DFT results

PET-MAD-S 1.6 (machine-learned potential) gives SnSi7C8 in Pmm2, #25 an arithmetic mean of the Voigt and Reuss shear moduli of 161.4 GPa, an isotropic Young's modulus in the Voigt–Reuss–Hill (VRH) scheme of 381.2 GPa, a Poisson's ratio νH in the Hill approximation of 0.181 and an empirical Vickers hardness estimate of 24.38 GPa.
HSE06 hybrid DFT predicts that TaAu3S4 in P-43m, #215 has an arithmetic mean of the Voigt and Reuss shear moduli of 19.12 GPa, an isotropic Young's modulus in the Voigt–Reuss–Hill (VRH) scheme of 48.54 GPa, an elastic tensor component C11 of 73.48 GPa, an elastic tensor component C12 of 15.86 GPa, an elastic tensor component C44 of 14.45 GPa and a Poisson's ratio νH in the Hill approximation of 0.269.